First-principles data

Formula & Space group & Theory & Remark & Result \\
\hline
Fd-3m MgSc2S4(110) on I-42d CuAlSe2(110) & - & r2SCAN+rVV10 with HSE06 band edges & - & band offset VBM(MgSc$_2$S$_4$) − VBM(CuAlSe$_2$) -1.37 eV; band offset CBM(MgSc$_2$S$_4$) − CBM(CuAlSe$_2$) -1.07 eV \\
face-centered cubic Al(100) on sillenite-type Bi$_{12}$GeO$_{20}$(100) & - & r2SCAN+rVV10 with HSE06 band edges & this method failed a lab check: a barrier's change between two metals on one substrate & Φ$_{Bn}$ 0.389 eV; Φ$_{Bp}$ 2.98 eV \\
fluorite-type PtIn$_2$(111) on TiO$_2$(112) [I4$_1$/amd] & - & r2SCAN+rVV10 with HSE06 band edges & this method failed a lab check: a barrier's change between two metals on one substrate & Φ$_{Bn}$ 0.203 eV; Φ$_{Bp}$ 3.39 eV \\
Fm-3m Rb2TeCl6(110) on F-43m InP(110) & - & r2SCAN+rVV10 with HSE06 band edges & - & band offset VBM(Rb$_2$TeCl$_6$) − VBM(InP) -1.82 eV; band offset CBM(Rb$_2$TeCl$_6$) − CBM(InP) -0.127 eV \\
double perovskite Ca$_3$WO$_6$(010) deposited on cubic K$_2$Se(110) & - & r2SCAN+rVV10 with HSE06 band edges & - & band offset VBM(Ca$_3$WO$_6$) − VBM(K$_2$Se) -0.827 eV; band offset CBM(Ca$_3$WO$_6$) − CBM(K$_2$Se) 0.832 eV \\
MgCu2-type ScNi$_2$(111)/α-B$_6$O(0001) junction & - & r2SCAN+rVV10 & this method failed a lab check: work of separation & interface separation energy 3.92 J/m2 \\
A15 W(100)/face-centered cubic Al(100) junction & - & r2SCAN+rVV10 & - & interface separation energy 4.48 J/m2; shortest interatomic distance across the interface 2.46 Å; junction contact potential 0.0818 eV \\
cubic SrSe(100) deposited on tetragonal BaTiO$_3$(100) & - & r2SCAN+rVV10 with HSE06 band edges & - & band offset VBM(SrSe) − VBM(BaTiO$_3$) 2.01 eV; band offset CBM(SrSe) − CBM(BaTiO$_3$) 1.66 eV \\
cubic BaZrO$_3$(100)/cubic AgBr(100) junction & - & r2SCAN+rVV10 & - & interface separation energy 0.927 J/m2; shortest interatomic distance across the interface 2.83 Å; interfacial dipole energy -1.44 eV \\
tetragonal PaAs$_2$(001)/monoclinic Al$_2$O$_3$(100) junction & - & r2SCAN+rVV10 & this method failed a lab check: work of separation & interface separation energy 0.368 J/m2 \\
Fm-3m Ar(111) on P42/nmc HfO2(101) & - & r2SCAN+rVV10 & - & interface separation energy 0.216 J/m2; shortest interatomic distance across the interface 3.48 Å; interfacial dipole energy -0.360 eV \\
LaInO$_3$(100) (orthorhombic perovskite structure) with a Rh(111) overlayer & - & r2SCAN+rVV10 with HSE06 band edges & - & Φ$_{Bn}$ 1.85 eV \\
bilayer with CF on top of BiITe & - & HSE06 with r2SCAN's spin-orbit shift & - & calculated energy gap of BiITe 1.17 eV; calculated energy gap of CF 4.91 eV \\
bilayer CdAlCl4 & - & r2SCAN+rVV10 & this method failed a lab check: normal stiffness & normal stiffness 36.8 GPa/nm \\
hexagonal Ta$_2$AlC(0001)/tetragonal CuGaSe$_2$(110) junction & - & r2SCAN+rVV10 & - & shortest interatomic distance across the interface 2.54 Å; interfacial dipole energy 0.912 eV \\
Fe$_4$Pt & No. 87 & r²SCAN & - & ΔH$_f$ -0.17 eV per atom \\